| crystal | symmetry | system | method | E_form [eV atom⁻¹] | experiment |
|---|---|---|---|---|---|
| La4CoIn | C2/m | - | LDA | -0.3 | - |
| EuNiN | P42/mmc | - | r2SCAN | -0.8 | - |
| Fe8(AsO4)(PO4)7 | P1 | - | r²SCAN+U | -2.1 | - |
| CuNbO3 | C2/m | - | r²SCAN+U | -2.2 | - |
| PtAu3Ga2 | Cmc21 | - | r2SCAN | -0.3 | - |
| La24In7O45(BO3) | Cm | treated as non-magnetic | r²SCANh | -3.3 | - |
| rhombohedral BiAlO3 | R3c | - | r2SCAN | -2.3 | - |
| Ti6ON2 | Pnnm | - | r2SCAN | -1.6 | - |
| Ba3In2Sn2 | Immm | - | r2SCAN | -0.7 | - |
| Bi(NS2)8(AsF6)7F6 | C2/m | - | rev-vdW-DF2 | -1.4 | - |
| RbCdAuS2 | Pcca | - | r2SCAN | -0.9 | - |
| CaNi2SiP | P4/nmm | - | r2SCAN | -0.8 | - |
| Pd7Se2 | P2_1/c | - | PBEsol | -0.2 | - |
| Nb5In | C2/m | - | r2SCAN | 0.0 | - |
| NaSrAu2In2 | Pmn21 | - | r2SCAN | -0.6 | - |
| chervetite (Pb2V2O7) | - | - | r²SCAN+U | -2.1 | formation enthalpy -2133 kJ/mol (298 K) |
| CsAuGeSe3 | C2/m | - | HSEsol | -0.6 | - |
| CaPt2Ge2 | P4/nmm | - | r2SCAN | -0.8 | - |
| Th2Al2C3 | Pnnm | - | r2SCAN | -0.5 | - |
| NiSi31B16P16 | C2 | - | r2SCAN | -0.2 | - |
| Tl4Mo5O17 | P-1 | - | r2SCAN | -1.9 | - |
| PdSe2O5 | C2/c | - | HSE06+D3 | -0.6 | - |
| Mg6In2N | P4/mmm | - | r2SCAN | -0.3 | - |
| CrGe15Te8Se8 | P1 | - | r2SCAN | -0.1 | - |
| LaCu3Cr4O12 | Im-3 | - | r²SCAN+U | -2.0 | - |
| Ag16Hg7PdGe8S32 | P1 | - | r²SCANh | -0.3 | - |
| Cd2Sn2BiP3 | C2 | - | r²SCAN+rVV10 | -0.1 | - |
| Sc2GaTe | P6_3/mmc | - | r2SCAN | -0.9 | - |
| Cu2HfIn | P6_3/mmc | - | r2SCAN | -0.2 | - |
| Sc5Ge2Te2 | Cmce | - | r²SCAN+rVV10 | -1.1 | - |
| TiFeCoGe | F-43m | - | r2SCAN | -0.4 | - |
| TiTaN | Pmn2_1 | - | r2SCAN | -1.3 | - |